DFT results

Calculations on Mo$_2$Co$_5$Ni (Amm2) with SevenNet-l3i5 (machine-learned potential) yield a lowest ω$_{opt}$(Γ) (< 0 if imaginary) of 79.32 1/cm.
With rVV10, we obtain for C$_{10}$H$_{16}$N$_4$O$_4$ (P2$_1$/c) (pressure: 3 GPa) a lowest ω$_{opt}$(Γ) (< 0 if imaginary) of 18.61 1/cm.
Calculations on K$_2$UO$_4$ (I4/mmm) (biaxially strained by +1% in the (100) plane) with r2SCAN yield a lowest ω$_{opt}$(Γ) (< 0 if imaginary) of 96.02 1/cm, a mean clamped-ion dielectric constant of 3.538 and a directionally averaged long-wavelength refractive index of 1.881.
Calculations on Hf$_3$Zr$_2$WN$_6$ (P3m1) with PET-OMAD-S (machine-learned potential) yield a lowest ω$_{opt}$(Γ) (< 0 if imaginary) of 60.52 1/cm.
With PET-OMat-S+D3(BJ) (machine-learned potential), we obtain for C$_8$H$_8$Fe$_2$N$_8$O$_4$S$_2$ (P$\bar{1}$) (remark: doubtful: a label or description may not fit the structure that was computed) a lowest ω$_{opt}$(Γ) (< 0 if imaginary) of -114.2 1/cm.
With PBEsol, we obtain for CdMg$_3$Zn$_4$Se$_8$ (P3m1) a lowest ω$_{opt}$(Γ) (< 0 if imaginary) of 19.09 1/cm.
Calculations on Pd$_2$P (Cmc2$_1$) with MACE-MPA-0 (machine-learned potential) yield a lowest ω$_{opt}$(Γ) (< 0 if imaginary) of 45.28 1/cm.
Calculations on Ta$_3$CrAl$_2$C$_2$ (P3m1) with HISS yield a lowest ω$_{opt}$(Γ) (< 0 if imaginary) of 76.28 1/cm.
Calculations on C38H22 (P21/c) with PET-MAD-S 1.6+D3(BJ) (machine-learned potential) yield a lowest ω$_{opt}$(Γ) (< 0 if imaginary) of 30.70 1/cm.
With PET-OMat-S (machine-learned potential), we obtain for La$_2$Au$_4$AgSn$_3$ (P$\bar{4}$m2) a lowest ω$_{opt}$(Γ) (< 0 if imaginary) of -29.59 1/cm.
With PET-MAD-S 1.6+D3(BJ) (machine-learned potential), we obtain for CS2 (P42/mnm) (at 4.5 GPa) a lowest ω$_{opt}$(Γ) (< 0 if imaginary) of 108.8 1/cm.
With r2SCAN, we obtain for Ge$_3$ZrO$_8$ (P$\bar{4}$2m) a lowest ω$_{opt}$(Γ) (< 0 if imaginary) of -197.4 1/cm, a mean clamped-ion dielectric constant of 4.565 and a directionally averaged long-wavelength refractive index of 2.137.
Calculations on Co4Ni3Ag (P2/m) with MACE-MPA-0 (machine-learned potential) yield a lowest ω$_{opt}$(Γ) (< 0 if imaginary) of 73.20 1/cm.
Calculations on Mo$_2$RuCo$_5$ (Amm2) with MACE-MPA-0 (machine-learned potential) yield a lowest ω$_{opt}$(Γ) (< 0 if imaginary) of 116.8 1/cm.
Calculations on ZnFe2Se4 (C2/m) with PET-OMat-S (machine-learned potential) (remark: doubtful: it relaxed to a cell whose proportions differ from the given one's by over 8%) yield a lowest ω$_{opt}$(Γ) (< 0 if imaginary) of -32.95 1/cm.
With PBEsol, we obtain for Sr2Pd2Ag (P4/mbm) a lowest ω$_{opt}$(Γ) (< 0 if imaginary) of 40.49 1/cm.
Calculations on Ni$_3$Zn$_3$Ga$_2$ (Pmmm) with PBEsol yield a lowest ω$_{opt}$(Γ) (< 0 if imaginary) of 104.2 1/cm.
With SevenNet-l3i5 (machine-learned potential), we obtain for PbCu$_3$O$_2$Se$_2$ (Fmm2) a lowest ω$_{opt}$(Γ) (< 0 if imaginary) of 13.18 1/cm.
With SevenNet-l3i5 (machine-learned potential), we obtain for K2O (P42/mnm) a lowest ω$_{opt}$(Γ) (< 0 if imaginary) of -41.78 1/cm.
Calculations on MoCo$_6$Ti$_5$ (Cmmm) with PBEsol yield a lowest ω$_{opt}$(Γ) (< 0 if imaginary) of 94.41 1/cm.
Calculations on C4H5BrClN3 (P-1) (at 1.5 GPa) with rVV10 yield a lowest ω$_{opt}$(Γ) (< 0 if imaginary) of 58.66 1/cm.
Calculations on Zr$_2$Ti$_2$Zn (Cmmm) with PET-OMat-S (machine-learned potential) yield a lowest ω$_{opt}$(Γ) (< 0 if imaginary) of 77.49 1/cm.
Calculations on MgTi$_3$Co$_4$ (R$\bar{3}$m) with PBEsol yield a lowest ω$_{opt}$(Γ) (< 0 if imaginary) of 145.8 1/cm.
Calculations on Pd2Ni13 (P-1) with PET-OMat-S (machine-learned potential) yield a lowest ω$_{opt}$(Γ) (< 0 if imaginary) of 118.0 1/cm.